Simulation summary

NiFe in No. 227 was studied in r²SCAN, where its plasma frequency ωp equals 6.63 eV, its rms band velocity at the Fermi level equals 4.88 ×10⁵ m/s, its ρλ equals 7.30 ×10⁻¹⁶ Ω m² and its spin polarization of the current equals 58 %.
Within r²SCAN, In2ZnMg3 in No. 72 is found to have a mean net atomic charge of Mg from Bader analysis of 1.44 e, a mean net atomic charge of Zn from Bader analysis of -0.43 e and a mean net atomic charge of In from Bader analysis of -1.94 e.